First-principles data

r2SCAN predicts that monoclinic Th2K2O5 in C2/m has a rigidity modulus of 25 GPa and a modulus of elasticity of 67 GPa.
r2SCAN gives the monoclinic FeAsSe (11-1) surface in P21/c (spin-restricted) a surface energy per unit area of 1.22 J/m^2.